DFT results

Within HSE06, Ag3SO4F in P-43m (under 16 GPa) is found to have a computed direct gap Eg,dir of 3.869 eV.